crystal  space group  case  theory  remark  result
amorphous oxide with a metal composition of In:Ga:Zn = 1:1:2  -  O atom (bonded to 1 Ga and 2 Zn; 3.77 Å from the defect) at an O vacancy holding one H (charge -1; as H on metal; the missing O was bonded to 1 In, 1 Ga and 2 Zn; nearest metals In at 1.7 Å, Zn at 2.1 Å, Zn at 2.2 Å, Ga at 2.6 Å and Ga at 3.5 Å)  r2SCAN  not checked against measurements; a learned potential made the glass; metals trap two of the electrons, and in HSE06 such forms are almost never as stable as charge +1; without the cell's charged background, about 0.2 eV higher per unit of positive charge; with the core hole its sign may differ  O 1s binding energy shift without final-state effects, relative to the O average in the defect-free film 0.23 eV; initial-state chemical shift of the O 1s XPS binding energy from the same atom's defect-free value 0.30 eV
amorphous SiO2 with 4.1 F per nm²  -  ligand transfer F* + HI → I* + HF, which hands I to a top Si atom (originally bonded to 3 O and 1 F), 1.45 nm² cell  rev-vdW-DF2//r²SCAN+rVV10  r2SCAN+rVV10 missed its lab check on barriers; one patch of a glass that a learned potential made; the surface is metastable, as it has a lower form  forward activation barrier starting from the adsorbed reactant 1.82 eV; apparent activation barrier relative to the separated reactants 1.62 eV; reverse reaction barrier with the products still adsorbed 1.03 eV; overall barrier including desorption (largest rise from any state to a later one) 1.82 eV
Cl loss from SiCl2* to give SiCl* and Cl* on the Si-terminated (110) facet of Mo3Si already carrying 14.8 F adatoms per nm²  -  in-plane cell area 1.35 nm²  rev-vdW-DF2  this method missed its lab check on clean surfaces' barriers; the surface itself rearranges; the layer rearranges into a lower form than its reference; the layer has a lower arrangement that the search missed; the barrier may be too high, as the path starts above the reactants' lowest state; counts from the reactant's rearranged layer; the top may be too high, as its layer is in a higher form than the reactant's; may include a further rebuilding of the surface; only an estimate, as no saddle converged  reaction barrier measured from the adsorbed reactant 1.22 eV
amorphous oxide of Ga and Zn in the atomic ratio 5:1  -  Ga atom (bonded to 4 O; 2.71 Å from the defect) at an O vacancy (charge +2; the missing O was bonded to 3 Ga; nearest metals Ga at 1.7 Å, Ga at 2.4 Å, Ga at 2.7 Å, Ga at 2.9 Å and Ga at 3.2 Å)  LAK on r²SCAN geometries  such values missed their lab check; a learned potential made the glass  ⁷¹Ga quadrupole coupling C_Q (eQV_zz/h) 18.7 MHz
BN  F-43m  Mg on B's site next to a vacancy of N, charge -1, spin 1/2, about Cs symmetry, nucleus: B with 4 N at 1.54 to 1.57 Å, 2.45 Å from the atom with the most spin, mean of 2 alike  DD-PBE0 on HSE06 geometries  -  ¹¹B Fermi contact term A_iso 19.7 MHz; ¹¹B anisotropic hyperfine constant b (A∥ = a + 2b) 2.05 MHz; nuclear quadrupole coupling constant of ¹¹B -0.21 MHz; N↑ − N↓ in the atom's Voronoi cell 0.019 electrons
MoO2I2* → MoOI2* + O* on Mo(110) already carrying 3.6 × 10¹⁴ C2H5/cm²  -  in-plane cell area 1.12 nm²  r²SCAN+rVV10//rev-vdW-DF2  the same calculation in rev-vdW-DF2 missed its lab check on clean surfaces' barriers; the layer rearranges into a higher form than its reference, and a lower one may exist  reaction barrier measured from the adsorbed reactant 0.56 eV; transition-state energy relative to the gas-phase reactant -5.12 eV; transition-state energy relative to that on the clean surface, both referenced to the gas phase 1.43 eV
reaction Cu(Me-amd)* → Cu* + Me-amd* on Al-terminated θ-CuAl2(001) precovered with 2.2 Me-amd per nm²  -  1.83 nm² cell, Me-amd: N,N'-dimethylacetamidinate  rev-vdW-DF2  this method missed its lab check on clean surfaces' barriers; the surface itself rearranges; it may split as it lands; the layer has a lower arrangement that the search missed; the saddle has no imaginary mode on a rigid slab  reaction barrier measured from the adsorbed reactant 0.04 eV
Si–Ge bond cleavage in Si(GeH3)(OH)F-GeH3 (a cluster model of SiGe) by HF2⁻ in aqueous solution  -  3 extra explicit H2O, [etchant] = 1 M, associative pathway  B3LYP-D4/C-PCM  this method missed its lab check; the vibrations don't confirm a saddle; ωB97M-V's barriers for Ge and SiGe are far above those from measured etch rates  ΔG at 25 °C from the lower to the upper of the two points defining the ωB97M-V barrier 58.2 kJ/mol
o-Hf0.5Zr0.5O2(100) on a-SiO2  -  O atom (bonded to 2 Hf at 2.00 to 2.26 Å and 2 Zr at 2.22 to 2.28 Å; 3.2 Å from the defect's centre; 2.4 Å into the orthorhombic Hf0.5Zr0.5O2 from the interface) at an O vacancy with added F (charge +1; 0.4 Å into the orthorhombic Hf0.5Zr0.5O2 from the interface) in a stack  HSE06  one small model of the interface; the alloy is an ordered stand-in  IAO partial charge on O in the ground state -0.80 e
reaction H2* → 2 H* on Co/Si-terminated CoSi(100) precovered with 8.5 Cl per nm²  -  in-plane cell area 1.17 nm²  harmonic transition-state theory on RPBE//rev-vdW-DF2  the surface itself rearranges  log10 of the reverse rate constant in s⁻¹ at 300 °C, per site at unit coverages 10.4
HfO2 with an interfacial layer of SiO2 on Si0.5Ge0.5(001) strained to match silicon  -  Hf atom (bonded to 5 O at 1.89 to 2.20 Å; 2.8 Å into the amorphous HfO2 from the SiO2/HfO2 interface nearest the channel's lower face) in a stack  HSE06  one small model of the interface; the alloy is an ordered stand-in  IAO partial charge on Hf in the ground state 1.59 e
amorphous In-Ga-Zn oxide (In:Ga:Zn = 1:2:1)  -  Zn atom (bonded to 4 O at 1.87 to 2.06 Å), defect-free, quenched sample 7  r²SCAN with semicore states  such values missed their lab check; a learned potential made the glass  ⁶⁷Zn NQCC (C_Q) -21.1 MHz
CoSi2  Fm-3m  freestanding 0.61 nm (111) film, 6 atomic layers, Si termination top and bottom, bulk-truncated d12(Si–Co) = 0.77 Å, ordered F adatoms (8.2 nm⁻²) on the top face only, 300 K, I ∥ [10-1]  RPBE on rescaled r²SCAN geometries  not checked against measurements  width-normalized ballistic conductance at ΔEF = +0.1 eV 3.94 G₀/nm; width-normalized ballistic conductance at ΔEF = +0.2 eV 4.37 G₀/nm
Ni3Si  Pm-3m  Co solute, element-rich limits at μi = μi(pure element) or where a vacancy formation energy reaches zero, other compounds neglected  r2SCAN  not checked against measurements  activation energy for interstitial diffusion at equilibrium under Ni-rich conditions, referenced to the most stable site 3.98 eV; activation energy for interstitial diffusion at equilibrium under Si-rich conditions, referenced to the most stable site 4.56 eV
AlN  -  platinum substituting for aluminum, charge +1, spin 1, about C3v symmetry, nucleus: N with 3 Al at 1.94 Å and 1 Pt at 2.03 Å, 2.03 Å from the atom with the most spin  HSE06  -  ¹⁴N principal hyperfine coupling constant (smallest in magnitude) 1.60 MHz; principal component of A(¹⁴N) with the second-largest magnitude 1.60 MHz; largest-magnitude principal value of the ¹⁴N hyperfine tensor -1.60 MHz; core polarisation term of the ¹⁴N isotropic HFCC -0.64 MHz
GaN(0001) with three F for every four top Ga atoms  -  etch step *GaF + *N + HF(g) + H2O(g) → *GaF-F + *N-H + H2O(g), where F is shared with Ga (HF splitting its H-F bond over GaF and N, with H2O as the proton's relay), one N at the site coordinated before the step to Ga at 1.95, 1.97, 1.98 and 1.99 Å, 1.05 nm² simulation cell  RPBE//r²SCAN+rVV10  not checked against measurements; a barrierless path may exist; a higher saddle may lie on the way; a lower path may exist; other bonds change too; the barrier may be largely the molecule's release from another site; the polar slab has an unscreened field; the saddle covers only a later part of the step  forward activation barrier starting from the adsorbed reactant 2.51 eV; apparent activation barrier relative to the separated reactants 0.70 eV
gaseous Ti(vinyl)(NMe2)3  -  name: tris(dimethylamido)(vinyl)titanium  ωB97X-D3(BJ)  -  titanium–carbon distance (centre to ligand) 2.106 Å; titanium–nitrogen distance (centre to ligand) 1.877 Å; carbon–titanium–nitrogen angle 108 degrees; bond angle ∠(N–Ti–N) 111 degrees
Co  Fm-3m  argon interstitial defect, FM, other low-energy site, Ar-for-Co kick-out, Ar bonded to 13 Co, Co sublattice locally displaced, 0.08 Å from the nearest undistorted Co site  r²SCAN on rescaled RPBE geometries  not checked against measurements; the small cell strains the interstitial, raising its energy; this functional tends to overestimate metals' moments  energy above the RPBE-preferred site, which has Ar bonded to 4 Co, without zero-point energy 0.66 eV
an adlayer of ZrCp on Al-terminated D023-ZrAl3(110)  -  1.47 nm² cell  rev-vdW-DF2  not checked against measurements  mean energy of formation per adsorbate from Zr(s), CH4(g) and H2(g) at 0.7 per nm² 3.45 eV; mean energy of formation per adsorbate from Zr(s), CH4(g) and H2(g) at 1.4 per nm² 3.44 eV; mean energy of formation per adsorbate from Zr(s), CH4(g) and H2(g) at 2.0 per nm² 3.46 eV; mean energy of formation per adsorbate from Zr(s), CH4(g) and H2(g) at 2.7 per nm² 3.55 eV; mean energy of formation per adsorbate from Zr(s), CH4(g) and H2(g) at 3.4 per nm² 3.79 eV; mean energy of formation per adsorbate from Zr(s), CH4(g) and H2(g) at 4.1 per nm² 4.02 eV
GaP  -  copper substituting for gallium, charge 0, spin 1, about C3v symmetry, nucleus: P with 4 Ga at 2.36 to 2.38 Å, 5.92 Å from the atom with the most spin, mean of 6 alike  r²SCAN on HSE06 geometries  sensitive to the k-mesh  N↑ − N↓ in the atom's Voronoi cell 0.039 electrons
step cyclo[C(CH3)(SiCl3)CHCHCHCH]* → (C5H4CH3)* + SiCl3* on Si-terminated ZrSi2(021) (axes c < a < b)  -  -  harmonic transition-state theory on RPBE//rev-vdW-DF2  further bonds break past the saddle  log10 of the reverse rate constant in s⁻¹ at 300 °C, per site at unit coverages -4.7; log10 of the reactive uptake coefficient per gas-surface collision at T = 300 °C -17.7
a (001) superlattice of perovskite CaTiO3 and CaHfO3  -  1 and 1 cation planes in turn, stress-free, space group P21, pseudocubic axes a ≤ b, single domain at 0 K and fixed strain  LDA  the same calculation in r2SCAN+rVV10 missed its lab check; the cell is polar, so this may be a frozen ferroelectric's response; r2SCAN+rVV10 overestimates undoped CaTiO3's permittivity  Tr(ε_static)/3 61.7; out-of-plane static relative permittivity 40.0; static dielectric tensor component εaa 88.7; static κ along the b axis 56.4; zero-frequency relative permittivity for E ∥ c 39.9
β-Si3N4(0001) with 6.0 NH2 and 6.0 NH per nm²  -  reaction N-Ti(NH2)2(NMe2)* + NH3 → N-Ti(NH2)3* + HNMe2 (co-reactant's ligand exchange; following N-H* + Ti(NMe2)4 → N-Ti(NMe2)3* + HNMe2 and then N-Ti(NMe2)3* + NH3 → N-Ti(NH2)(NMe2)2* + HNMe2 and then N-Ti(NH2)(NMe2)2* + NH3 → N-Ti(NH2)2(NMe2)* + HNMe2; the grafted Ti is bonded to one NH of the surface), 1.50 nm² cell  transition-state theory on HSE06-D3(BJ)//r²SCAN+rVV10 with a CCSD(T) cluster correction  r2SCAN+rVV10 missed its lab check on barriers  log_10 k(300 °C) for barrier crossing by the adsorbed reactant (k in s⁻¹) 4.6; log_10 k(400 °C) for barrier crossing by the adsorbed reactant (k in s⁻¹) 5.9
wurtzite ZnO  P63mc  Cu on Zn's site next to S on O's site, charge 0, spin 1/2, about Cs symmetry, nucleus: O with 3 Zn at 1.94 Å and 1 Cu at 2.12 Å, 2.12 Å from the atom with the most spin  PBEsol on HSE06 geometries  -  ¹⁷O CQ 1.82 MHz; N↑ − N↓ in the atom's Voronoi cell 0.010 electrons
WN  Pm-3m  chromium substituting for tungsten, element-rich limits at μi = μi(pure element) or where a vacancy formation energy reaches zero, other compounds neglected  RPBE on r²SCAN geometries  not checked against measurements  Cr impurity formation energy in the W-rich limit, referenced to bulk Cr 0.45 eV; Cr impurity formation energy in the N-rich limit, referenced to bulk Cr -0.02 eV
clean, distorted cubic TaN(100) surface  -  F atom (in C4F2; bonded to C; one of 2 alike) of reacted hexafluorobutadiene (split into C4F2 (on N and Ta) and 4 × F (on Ta)), at a coverage of 0.65/nm²  RPBE ΔSCF on r²SCAN+rVV10 geometries  not checked against measurements; the thin slab distorts; the surface is metastable, as it has a lower form; the slab is probably too thin, so it may be 0.4 eV off; other products may be lower  core-level F 1s binding-energy shift (relative to F bonded to C in gaseous C4F6, a weighted mean over 6 such atoms, after adding the adsorbate-free surface's work function) -4.42 eV
monoclinic ZrO2  -  silicon substituting for zirconium adjacent to yttrium substituting for zirconium, charge 0, spin 1/2, about C1 symmetry, nucleus: Zr with 7 O at 2.05 to 2.31 Å, 2.12 Å from the atom with the most spin  HSE06  a lower, rearranged state exists; the isotropic part is numerically unsure by about 3 MHz; the isotropic part lacks core polarization  ⁹¹Zr isotropic hyperfine coupling constant 23.0 MHz
amorphous oxide of In and Zn in the atomic ratio 1:2  -  O atom (bonded to 2 In and 2 Zn at 1.95 to 2.16 Å), no defects, quench #5  r²SCAN with semicore states  such values missed their lab check; a learned potential made the glass  C_Q (e²qQ/h) of ¹⁷O 2.31 MHz
amorphous oxide with a metal composition of In:Ga:Zn = 4:1:1  -  Zn atom (neighbours O at 1.87, 2.00, 2.04 and 2.15 Å; nearest metal In at 3.11 Å; 2.43 Å from the defect) at interstitial H (charge +1; as a hydroxyl; nearest metals Zn at 2.4 Å, Zn at 2.5 Å, In at 2.6 Å, Ga at 2.6 Å and Ga at 2.8 Å)  r2SCAN  not checked against measurements; a learned potential made the glass; without the cell's charged background, about 0.2 eV higher per unit of positive charge; with the core hole its sign may differ  Zn 1s binding energy shift without final-state effects, relative to the Zn average in the defect-free film 0.30 eV; initial-state chemical shift of the Zn 1s XPS binding energy from the same atom's defect-free value 0.50 eV
a-In-Si-O (In:Si = 14:1) containing an H_i defect  -  mean over 5 sampled sites with 3 In nearby  HSE06  a learned potential made the glass; not checked against measurements; in r2SCAN it would probably ionise first at some sites  lowest barrier for a single H hop between metal atoms, charge state -1 0.81 eV
monoclinic HfO2  -  silicon substituting for hafnium adjacent to a copper interstitial defect, charge +2, spin 1/2, about C1 symmetry, nucleus: Hf with 7 O at 2.04 to 2.26 Å, 3.97 Å from the atom with the most spin  HSE06  hardly checked against measurements for such a metal; the isotropic part lacks core polarization  ¹⁷⁷Hf isotropic hyperfine parameter a_iso 2.72 MHz; ¹⁷⁷Hf anisotropic hyperfine parameter b (A∥ = a + 2b) 0.77 MHz
fluorinated MgO(111), with 13.1 bridging F per nm², after adsorbing 2.2 HF per nm²  -  0.92 nm² cell  HSE06//r²SCAN+rVV10  -  VBM of the upper half of the slab vs. vacuum -9.54 eV; local LUMO energy in the slab's upper half (vacuum level as zero) -2.37 eV